Sr2ZrSnO6 [I4/m], -0.75% biaxial strain in the (001) plane
functional: DFT (PBEsol)
mean atomic volume: 13 Å^3/atom

cubic TiNi₂Al [Fm-3m]
functional: DFT (PBE)
density of states within about 0.2 eV of the Fermi energy: 0.877 states/eV per atom
Fermi-surface average of v_F: 2.863 10⁵ m/s
modulus of rigidity (Hill average): 65.11 GPa
isotropic Young's modulus in the Voigt–Reuss–Hill (VRH) scheme: 172.6 GPa
c11: 213.0 GPa
c12: 140.8 GPa
experiment: TiNi2Al (phase not stated): Young's modulus = 262.3 GPa (reaction phase in brazed joint, nanoindentation)